DFT results

## PtSi [I4/mcm]
r2SCAN results
energy above the lowest-energy combination of other phases: 88 meV per atom
Fermi-level density of states: 0.15 per eV per atom

## Li4Cu2SbAsS8 [P1], (010) facet
r2SCAN results
surface formation energy: 0.2 J m⁻²